ωB97M-V//ωB97X-D3(BJ) gives the gas-phase dissociative electron attachment e⁻ + CoCl2(PMe3) → CoCl2⁻ + PMe3 (remark: not checked against measurements) a thermochemical threshold energy at 0 K of -1.24 eV.
ωB97M-V//ωB97X-D3(BJ) predicts that the gas-phase dissociative ionization e⁻ + InMe3(OH2) → InMe3 + H2O⁺ + 2 e⁻ (remark: not checked against measurements) has a thermochemical threshold energy at 0 K of 12.88 eV.
CCSD(T)//ωB97X-D3(BJ) gives the gas-phase dissociative electron attachment e⁻ + GeHEt → GeEt⁻ + H (remark: not checked against measurements) a thermochemical threshold energy at 0 K of 2.04 eV.
ωB97M-V//ωB97X-D3(BJ) gives the gas-phase dissociative electron attachment e⁻ + SiCl(OEt) → SiCl + OEt⁻ (remark: not checked against measurements) a thermochemical threshold energy at 0 K of 3.27 eV.